With PBE, we obtain for MoWAl [Imm2] (under an applied pressure of 8 GPa) a cell volume per atom of 15.2 Å^3/atom.
Calculations on Co2NbGe [Fm-3m] (under an applied pressure of 8 GPa) with r²SCAN yield a magnetic moment of 0.74 μB/atom.
Calculations on alpha-NaOH with GW (G0W0@LDA) yield a calculated direct gap Eg,dir of 5.790 eV.
Calculations on RuHfPb2O6 [I4mm] with PBEsol (remark: doubtful) yield a max. atomic spin moment ms of 1.357 μ_B.
Calculations on ordered Cd0.25Zn0.75O [P-43m] with mBJ yield an effective mass of electrons of 0.31 m_0.
Calculations on TiTaC2 [R3m] (-1% biaxial strain in the (0001) plane) with PBE yield a cell volume per atom of 13.5 Å^3/atom.
Calculations on TiNbN2 [P4/mmm] with PBE yield a mean density of states in a window of roughly ±0.2 eV centred on EF of 0.475 states/eV per atom and an average Fermi velocity of 7.697 10⁵ m/s.
Calculations on Ru2GeSi [P4/mmm] (-1% biaxial strain in the (110) plane) with MACE-MPA-0 (machine-learned potential) yield a strain energy Es of 3.286 meV atom⁻¹ and a mean biaxial stress (tension positive) of -4.101 GPa.
With PBE, we obtain for CdAl2GeO6 [R3] a direction-averaged hole mass mh (harmonic mean) of 1.981 m_0.
With PBE, we obtain for ordered GeS0.2Te0.8 [I4/mmm] a formation energy per atom of -0.06 eV/atom.
Calculations on GeC [P3m1] (-4.5% equibiaxial strain in (0001)) with r²SCAN (remark: without LO-TO splitting) yield a highest Γ-point phonon frequency of 829 cm⁻¹.
With PET-OMat-S (machine-learned potential), we obtain for ZrTaNb2N4 [R-3m] a cell volume per atom of 11.3 Å^3/atom.
With r²SCAN, we obtain for ordered Ga0.6Al0.4N [R3m] (under biaxial strain of +1.5% in the (0001) plane, other dimensions fixed) an average nearest-neighbor distance of 1.931 Å, a shortest center-to-vertex distance in the Ga coordination polyhedron of 1.956 Å and a longest center-to-vertex distance in the Ga coordination polyhedron of 1.973 Å.
Calculations on Cd3B2Sn3C2 [P-6m2] (+1.6% equibiaxial strain in (0001)) with PBE yield a cell volume per atom of 18.7 Å^3/atom.
Calculations on Li5SbO5 [C2/m] with PBE yield an effective mass of electrons of 0.55 m_0.
With MACE-MPA-0 (machine-learned potential), we obtain for ZnCdMg2O4 [P4/mmm] (under biaxial strain of +2% in the (110) plane, other dimensions fixed) a lowest zone-centre optic mode frequency (negative when imaginary) of 71.03 cm⁻¹.